First-principles data

amorphous InGaZnO4 of low density (4.75 g/cm³), Ga atom (bonded to 4 O; 3.32 Å from the defect) at interstitial H (charge -1; as H on metal; nearest metals Zn at 1.7 Å, In at 2.2 Å, In at 2.2 Å, Ga at 2.9 Å and In at 3.3 Å); DFT-r2SCAN (remark: such values missed their lab check; a learned potential made the glass; usually not the lowest form at this charge; includes a lasting rearrangement of the glass); quadrupole coupling C_Q of ⁷¹Ga 8.6 MHz; field-gradient asymmetry η 0.83